DFT results

With PBEsol on rescaled r²SCAN geometries, we obtain for an added carbon atom in amorphous Ta4N5 (in one cell, at the highest saddle of the easiest endless path, with nearby atoms N 1.44, Ta 2.03, Ta 2.16, Ta 2.26, Ta 2.44 Å away, without zero-point energy) (remark: not checked against measurements; for H in metallic glasses such barriers are mostly above the measured ones; a learned potential made the glass) an activation energy of permeation (per atom, from diamond) of 2.91 eV.